SrAl2S4 (space group Cccm) was studied in DFT (r2SCAN), where its Fröhlich α for holes equals 2.6 and its Frohlich parameter (electron) equals 2.2.